Computed values

| Crystal | System | Functional | Substitution energy E_sub [eV] |
|---|---|---|---|
| η-Cu2OTi4 | Zr substitutional on Ti (ZrTi) (6-fold site), on 1 of 16 sublattice sites | DFT (r2SCAN) | 0.5 |